Calculated properties

HfCo2Sn [Pm-3m]; MS-B86bl (remark: doubtful); density of states within about 0.4 eV of the Fermi energy: 0.261 states/eV per atom
PtMoO4 [P2/c]; mTASK; density of states within about 0.4 eV of the Fermi energy: 0.359 states/eV per atom
CuPtAl12 [R-3]; WC; density of states within about 0.4 eV of the Fermi energy: 0.371 states/eV per atom
Pd6AuCu2Sn3 [Pmmm], -0.75% biaxial strain in the (010) plane; r2SCAN+SOC; density of states within about 0.4 eV of the Fermi energy: 0.433 states/eV per atom
MnAl6 [Cmcm], -2.4% strain applied along the [010] axis; DFT (LDA); density of states within about 0.4 eV of the Fermi energy: 0.315 states/eV per atom
triclinic cupric tungstate [P-1], at 6 gigapascals; DFT (PBEsol); density of states within about 0.4 eV of the Fermi energy: 0.561 states/eV per atom
Fe3CoPtNi7 [Pmmm]; rMS-RPBEl; density of states within about 0.4 eV of the Fermi energy: 0.634 states/eV per atom; spin polarisation in the vicinity of the Fermi level: -50.17 %; largest on-site spin moment: 3.039 μB
PbCdSn2Se4 [Fmmm]; DFT (LDA); density of states within about 0.4 eV of the Fermi energy: 0.110 states/eV per atom
NiGa3 [P42/mnm]; hybrid DFT (HSE06); density of states within about 0.4 eV of the Fermi energy: 0.337 states/eV per atom
Pt5Ni [P4/mmm], ferromagnetic (001) sheets with alternating magnetization; hybrid DFT (HSE06); density of states within about 0.4 eV of the Fermi energy: 0.592 states/eV per atom; spin polarisation in the vicinity of the Fermi level: -32.20 %; largest on-site spin moment: 1.306 μB
Mg7CuO8 [R-3m]; mBEEF; density of states within about 0.4 eV of the Fermi energy: 0.162 states/eV per atom; spin polarisation in the vicinity of the Fermi level: -99.99 %; largest on-site spin moment: 0.655 μB
Mg3IrO6 [R-3], +2% (0001) biaxial strain; DFT (r2SCAN); density of states within about 0.4 eV of the Fermi energy: 0.626 states/eV per atom; strain energy Es: 6.106 meV/atom; average in-plane stress (tensile positive): 4.686 GPa
TiMo2NbTe8 [Pmm2]; r2SCAN+rVV10; density of states within about 0.4 eV of the Fermi energy: 0.588 states/eV per atom
Cu5Co2Ni5 [C2/m]; DFT (r2SCAN); density of states within about 0.4 eV of the Fermi energy: 0.838 states/eV per atom; spin polarisation in the vicinity of the Fermi level: -60.52 %; largest on-site spin moment: 2.041 μB
HfPt3Se6Te2 [P3m1]; r2SCAN+rVV10; density of states within about 0.4 eV of the Fermi energy: 0.261 states/eV per atom
Zr4PtIn2Ga [I4/mmm]; hybrid DFT (HSE06); density of states within about 0.4 eV of the Fermi energy: 0.548 states/eV per atom